Simulation summary

crystal & space group & case & method & remark & minimum Ar–Al interatomic distance in charge state +3 [angstrom] & minimum Ar–Al interatomic distance in charge state +2 [angstrom] \\
\hline
YAG (Y3Al5O12) & Ia-3d & interstitial Ar & DD-RSH-CAM & the guest may have taken a host atom's site; this charge state isn't settled & 2.54 & 2.52 \\